Calculated properties

crystal  symmetry  case  theory  remark  result
boron–potassium neutral-atom pair in isolation  -  lowest electronic state found, relative to the separate atoms  scalar-relativistic ωB97M-V  not checked against measurements  pair interaction energy at an interatomic distance of 1.3 Å 8.736 eV; pair interaction energy at an interatomic distance of 1.4 Å 6.271 eV; pair interaction energy at an interatomic distance of 1.5 Å 4.552 eV; pair interaction energy at an interatomic distance of 1.6 Å 3.259 eV; pair interaction energy at an interatomic distance of 1.8 Å 1.418 eV; pair interaction energy at an interatomic distance of 2 Å 0.269 eV
silicon–cadmium neutral-atom pair in isolation  -  lowest electronic state found, head-on collision, by centre-of-mass energy  scalar-relativistic LDA  not checked against measurements  turning-point distance for a collision energy of 1000 eV 0.538 angstrom; turning-point distance for a collision energy of 3000 eV 0.366 angstrom
anatase-type TiO2 containing 2 interstitial H and 1 Ti-site Pb for every 8 formula units  -  lowest arrangement found, stress-free, space group P2  DD-PBE0 on r²SCAN+rVV10 geometries  not checked against measurements  calculated band gap 3.09 eV
cleavage of the PHBr–H bond in gas-phase PH2Br  -  -  PBE0-D3(BJ)//ωB97X-D3(BJ)  not checked against measurements  ΔE_diss(0 K) 3.12 eV
alpha-quartz SiO2  P3221  B on Si's site, net spin 1 μB at charge 0 and 0 μB at charge -1  HISS  one vibration describes it poorly; such values missed their lab check  Huang–Rhys factor for lattice relaxation after the charge-state change -1 → 0, evaluated in charge state 0 47; ħω_eff, charge state q = 0, along the 0/-1 configuration coordinate 28 meV; Huang–Rhys factor for lattice relaxation after the charge-state change 0 → -1, evaluated in charge state -1 38; ħω_eff, charge state q = -1, along the 0/-1 configuration coordinate 68 meV; full width at half maximum of the emission band at 0 K for electron capture at charge 0 0.61 eV
polar orthorhombic (Pca21) Hf0.5Zr0.5O2 with La on 12.5% of the cation sites and W on 6.25% of the cation sites  -  stress-free, one quasi-random Hf13Zr13La4W2O64 cell  DFT-LDA  -  mean static dielectric constant at fixed strain 29.3; εa at fixed strain (static, long axis) 22.3; constant-strain static dielectric constant, b-axis component 33.6; clamped static relative permittivity along the polar axis c 32.2
an isolated pair of neutral Cl and Zn atoms  -  lowest electronic state found, relative to the separate atoms  scalar-relativistic CCSD(T)  not checked against measurements  pair interaction energy at an interatomic distance of 0.5 Å 990.6 eV; pair interaction energy at an interatomic distance of 0.6 Å 542.9 eV; pair interaction energy at an interatomic distance of 0.7 Å 301.2 eV; pair interaction energy at an interatomic distance of 0.8 Å 176.9 eV; pair interaction energy at an interatomic distance of 0.9 Å 109.7 eV; pair interaction energy at an interatomic distance of 1 Å 70.45 eV
e + CF2BrI → Br + CF2I+ + 2e (dissociative ionization, gas phase)  -  -  ωB97M-V//ωB97X-D3(BJ)  -  reaction threshold energy from thermochemistry at 0 K 10.68 eV
the aqueous cleavage of the Si-N bond of SiF3-NHSiH3 (a cluster model of silicon nitride) by water (helped by F⁻)  -  3 further explicit waters, etchant at 1 mol/L, associative path  PBE0-D3(BJ)/SMD//B3LYP-D4  this method missed its lab check  free energy of adduct intermediate IM3 with respect to the isolated reactants at 25 °C -46.2 kJ/mol; free energy of the Si–F bond-breaking transition state TS4 relative to the isolated reactants at 25 °C 20.7 kJ/mol; relative Gibbs energy of intermediate 4 (adduct, 25 °C, separated reactants taken as zero) -19.2 kJ/mol; Gibbs energy of the fifth transition state relative to the separated reactants (Si-O forms, 25 °C) 7.8 kJ/mol; relative free energy ΔG of the adduct IM5 at 25 °C (separated reactants taken as zero) -17.7 kJ/mol; Gibbs energy of the sixth transition state relative to the separated reactants (Si-N breaks and H transfer, 25 °C) -5.5 kJ/mol
fluorinated beta-Ga2O3(010), 11.6 F/nm²  -  ligand transfer F* + SiBr4 → Br* + SiFBr3, which hands Br to a top Ga atom (originally bonded to 3 F and 2 O), 1.37 nm² cell  HSE06-D3(BJ)//r²SCAN+rVV10  r2SCAN+rVV10 missed its lab check on barriers; the saddle covers only part of the step; the surface is metastable, as it has a lower form  activation energy from the adsorbed state 0.71 eV; ETS relative to the separated reactants -0.24 eV; energy barrier of the back reaction from the adsorbed products 1.46 eV; maximum energy climb along the path through desorption, from any state to a later one 0.71 eV
hydroxylated (-111) surface of monoclinic ZrO2 with 4.5 bridging OH groups per nm²  -  surface Zr atom (bonded to 6 O, and to O of the adsorbate; 1.8 Å below the adsorbate-free surface's top heavy atom; one of 2 alike) beside reacted HCOOH (split into CHO2 (on Zr) and H (on O)), coverage 0.75 per nm²  r²SCAN ΔSCF on r²SCAN+rVV10 geometries  its lab check passed, but had no case like this; its calibration, in a metal, may not carry over; other products may be lower; less sure for a transition metal in a compound  Zr 3d5/2 XPS peak position on a binding-energy scale zeroed at the adsorbate-free surface's vacuum level and calibrated with one measured line 186.23 eV
otherwise H-covered Si(001)-2×1, with one P atom in the nearest like top site that isn't bonded to the site  -  reaction Si2H6(g) → SiH3* + SiH3* (dissociative adsorption) at the two atoms of one dimer (bare Si and bare Si), no H on P, 2.36 nm² cell  r²SCAN+rVV10  -  change in activation energy on including ZPE, with the adsorbed state as the initial state -0.07 eV; ΔE_ZPE of the TS with respect to the separated reactants -0.04 eV; ZPE correction to the adsorption energy of the unreacted adsorbed state 0.03 eV; ΔE_ZPE of the product state, referenced to the separated reactants 0.05 eV
the reaction SiF2I* → SiFI* + F* on Ni/Si-terminated NiSi(111)  -  -  RPBE//rev-vdW-DF2  -  activation energy from the adsorbed reactant 0.85 eV
1L-MoS2/1L-WS2/1L-MoS2 (AbA CaC AcA from the bottom)  -  sites lettered from the bottom, anions in capitals, strained to a common lattice  DFT-LDA  not checked against measurements  calculated band gap 0.98 eV
gas-phase reaction CH2CHCHCH2 → CH2CHCCH2 + H  -  -  CCSD(T)//PBE0-D3(BJ)  -  reaction enthalpy ΔrH at T = 298 K 423.4 kJ/mol
Si(100)-(2×1) surface with every surface dimer terminated by one H per atom  -  etch step (*Si)2(*SiH)SiH + F2(g) → (*Si)2SiHF + *SiHF (F2 breaking the Si-Si dimer bond), 1.18 nm² cell  r²SCAN+rVV10  -  length of the new Si-F bond in the product (shorter of two) 1.60 Å; length of the new Si-F bond in the product (longer of two) 1.60 Å